{"formula": "BeGeAs2", "sg": "I-42d", "xc": "r2SCAN", "bulk modulus B [GPa]": 77}